DFT results

r2SCAN run on zinc monoselenide (ZnSe) [F-43m], antiphase domain boundary on (110), after sliding sideways from the ideal structure, with 10×10²⁰ free electrons per cm³ finished: expansion normal to the fault plane = 0.281 angstrom
transition-state theory on PBEsol run on isolated ruthenium adatom on the (111) surface of rhodium subjected to 3% tensile biaxial strain (remark: not checked against measurements; functionals disagree on its spin) finished: adatom hop rate per path along the easy diffusion direction at 25 °C = 16000 s⁻¹, adatom hop rate per path along the easy diffusion direction at 100 °C = 790000 s⁻¹, adatom hop rate per path along the easy diffusion direction at 250 °C = 6.9e+07 s⁻¹, adatom hop rate per path along the easy diffusion direction at 400 °C = 8.2e+08 s⁻¹